Computed values

Within r2SCAN, intermetallic BaNiZn$_2$ in Cmcm, orthorhombic is found to have an absorption cross section per particle volume (C$_{abs}$/V) for a small sphere immersed in water, 400 to 700 nm of 24 μm²/μm³ and an absorption cross section per particle volume (C$_{abs}$/V) for a small sphere immersed in water, 700 to 1350 nm of 6.2 μm²/μm³.